DFT results

At the HSE06 level, the (010) surface plane of barium nickel tetrafluoride (BaNiF₄) (Cmc2₁, orthorhombic) (21.6 Å film) shows a calculated bandgap energy of 5.39 eV.

According to N12, Ba₂Nb₄O₁₅Sr₃ (P3m1, trigonal) has a calculated bandgap energy of 2.82 eV.

According to LDA, the (11-20) surface of ZnInAsTe (R3m) (6.4 Å film) has a calculated bandgap energy of 0.79 eV.

At the evGW0@r2SCAN level, Ca₂O₄Pt (Pbam, orthorhombic) shows a calculated bandgap energy of 3.15 eV.

According to HSE06, Cu₂PdPt (Fm-3m, cubic) has a calculated bandgap energy of 0.00 eV.

At the HSE06 level, a (101) film of Ca4PtAu (about 12 Å thick ({111} on the underlying cubic axes), with Sr for the outermost Ca) shows a calculated bandgap energy of 0.00 eV.

According to HSE06, the (110) surface of ZnAl3 (P4/mmm) (6.0 Å film) has a calculated bandgap energy of 0.00 eV.

At the HSE12s level, the (0001) surface plane of GaRhZn₂ (P6₃/mmc, hexagonal) (4.0 Å film) shows a calculated bandgap energy of 0.00 eV.

At the PBEsol level, the (100) surface plane of Cu₂PuSi₂ (I4/mmm, tetragonal) (3.9 Å film) (remark: not the ground state) shows a calculated bandgap energy of 0.00 eV.

According to r²SCAN, the (100) surface plane of Pb₄SSe₃ (P2₁/m, monoclinic) (8.6 Å film) has a calculated bandgap energy of 1.45 eV.

According to HSE06, the (11-20) surface plane of Cd₄Se₃Te (R3m, rhombohedral) (4.4 Å film) has a calculated bandgap energy of 2.74 eV.

According to MS-PBEl, PtS₄Se₂SnTi (Cm, monoclinic) has a calculated bandgap energy of 0.93 eV.